First-principles data

Q: What does r2SCAN on HSE06 geometries give for Pt at the Si position (Pt_{Si}) in 4H-SiC (4H polytype, charge -1, spin 3/2, on the hexagonal site of Si, about C3v symmetry, nucleus: Pt with 4 C at 2.07 to 2.09 Å, part of the defect and with the most spin) (remark: transition-metal guests' couplings missed their lab check; the orbital term is left out, and may be large; in a test radical the isotropic part was over 25% off the all-electron value)?
A: The b(¹⁹⁵Pt) (A_∥ = a_iso + 2b) is -6.50 MHz.

Q: What does r2SCAN on HSE06 geometries give for Pt at a substitutional site (Pt_{C}) in cubic diamond (C) (charge +1, spin 1/2, about C3v symmetry, nucleus: Pt with 7 C at 1.86 to 2.52 Å, part of the defect, 1.86 Å from the atom with the most spin) (remark: transition-metal guests' couplings missed their lab check; the orbital term is left out, and may be large; in a test radical the isotropic part was over 25% off the all-electron value)?
A: The b(¹⁹⁵Pt) (A_∥ = a_iso + 2b) is 563 MHz.